First-principles data

Formula; Symmetry; Method; Result
Hg2RbCs2Br7; I4/mmm, no. 139; r2SCAN+rVV10; "average atomic basin volume of cesium from Bader analysis 40.0 Å³; average atomic basin volume of rubidium from Bader analysis 30.7 Å³; average atomic basin volume of mercury from Bader analysis 20.4 Å³; average atomic basin volume of bromine from Bader analysis 38.6 Å³"
Pt3PdBa8; R-3m, no. 166; r2SCAN+rVV10; "ε2 at 0.5 eV excluding the intraband (Drude) term 36; ε2 at 0.75 eV excluding the intraband (Drude) term 22; ε2 at 1 eV excluding the intraband (Drude) term 17; ε2 at 1.25 eV excluding the intraband (Drude) term 13; ε2 at 1.5 eV excluding the intraband (Drude) term 12; ε2 at 2 eV excluding the intraband (Drude) term 7.0"